Calculated properties

Within r2SCAN meta-GGA, cleavage along the (100) plane of SiC in F-43m (cut between atomic planes 1.09 Å apart, with Si outermost on one side and C on the other) (remark: not checked against measurements) is found to have a peak traction (in rigid separation) of 90.3 GPa and an opening at the peak traction of 0.6 Å.

Within r2SCAN+rVV10 on r2SCAN geometries, cleavage along the (100) plane of AlN in F-43m (cut between atomic planes 1.09 Å apart, with N outermost on one side and Al on the other) (remark: not checked against measurements) is found to have a peak traction (in rigid separation, estimated at r2SCAN's peak opening) of 92.2 GPa.